{"compound": "CuS₂", "space_group": "Pnnm", "method": "r2SCAN meta-GGA", "lattice constant a [Å]": 4.705, "lattice constant b [Å]": 5.8125, "lattice constant c [Å]": 3.5901}
{"compound": "reaction CH3OH* → CH3* + OH* on Ru(0001) precovered with 1.9 (EtCp) per nm²", "system": "1.59 nm² cell", "method": "harmonic transition-state theory on r²SCAN+rVV10//rev-vdW-DF2", "remark": "the same calculation in rev-vdW-DF2 missed its lab check on clean surfaces' barriers; a structure isn't fully relaxed", "log10 of the forward rate constant in s⁻¹ (200 °C)": 0.8, "log10 of the forward rate constant in s⁻¹ (300 °C)": 3.0, "log10 of the forward rate constant in s⁻¹ (400 °C)": 4.6, "log10 of the backward rate constant in s⁻¹ (300 °C, per site at unit coverages)": -5.9, "log10 of the reaction probability per collision from the gas (300 °C, if the layer doesn't block it)": -7.1}
{"compound": "second transition state in the aqueous cleavage of the Si-H bond of Si(SiH3)(SnH3)(OH)-H (a cluster model of SiGeSn) by HF", "system": "3 further explicit waters, etchant at 1 mol/L, associative path; at this point: Si-H breaks and H transfer", "method": "ωB97M-V/SMD//B3LYP-D4", "Si-H Wiberg bond order (bond to the leaving group)": 0.36, "intrinsic atomic orbital charge on the central Si [e]": 0.94, "intrinsic atomic orbital charge on the leaving H [e]": -0.29}
{"compound": "gas-phase reaction W(NH2)6 → W(NH2)5 + NH2", "method": "r²SCAN-D4//PBE0-D3(BJ)", "remark": "not checked against measurements", "bond dissociation enthalpy at 298 K [kJ/mol]": 226.2}
{"compound": "amorphous phase of In-Ga-Zn-O with 2:1:1 cation stoichiometry", "system": "36 In atoms, defect-free, quenched sample 7", "method": "r2SCAN meta-GGA", "remark": "not checked against measurements; a learned potential made the glass", "standard deviation over atoms of the initial-state In 1s shift [eV]": 0.28, "lowest initial-state In 1s binding-energy shift (relative to their mean) [eV]": -0.48, "highest initial-state In 1s binding-energy shift (relative to their mean) [eV]": 0.50}
{"compound": "initially clean rutile SnO₂(110) with 7.0 adsorbed HCl molecules per nm²", "system": "1.29 nm² cell", "method": "r²SCAN+rVV10", "remark": "a rebuilt layer, which a real surface needn't reach; from a provisional projection; sensitive to the slab's thickness", "mean ICOHP of the intact back bonds to Sn before the modification (surface O bonded to 1 H of the added atoms) [eV]": -6.07, "mean ICOHP of the intact back bonds to Sn after the modification (surface O bonded to 1 H of the added atoms) [eV]": -4.44}
{"compound": "reaction GeH₂(OH₂)⁺(g) → GeH₂(g) + H₂O⁺(g)", "method": "ωB97M-V//ωB97X-D3(BJ)", "remark": "not checked against measurements", "dissociation energy at 0 K [eV]": 5.24}
{"compound": "gas-phase dissociation TiCp(NH2)3⁺ (rearranged) → Ti(NH2)3⁺ + Cp", "method": "ωB97M-V//ωB97X-D3(BJ)", "remark": "not checked against measurements", "dissociation energy at 0 K [eV]": 2.01}